First-principles data

We ran r²SCAN+rVV10 on Cs2NaIrF6 (Fm-3m) and found that its E_f is -2.6 eV atom⁻¹.
When orthorhombic BaVMnH₆ (Ima2) is calculated with DFT (r2SCAN), the E_f is -0.3 eV atom⁻¹.
We ran r²SCAN+U on rhombohedral MgCoO₂ (R3̄m) and found that its E_f is -2.1 eV atom⁻¹.
When monoclinic LiOCN (Cm) is calculated with DFT (PBE), the E_f is -1.0 eV atom⁻¹.